First-principles data

DFT-HSE06 run on Cd3ZnS3Te (P3m1) finished: lattice constant a = 4.189 Å, lattice constant c = 13.84 Å, density = 4.944 g/cm³, mean distance to the nearest neighbour = 2.515 Å, shortest distance from Cd to its first shell of neighbours = 2.531 Å, longest distance from Cd to its first shell of neighbours = 2.820 Å
DFT-r2SCAN run on tetragonal LiCd2GaSe4 (No. 82) finished: bulk modulus = 46 GPa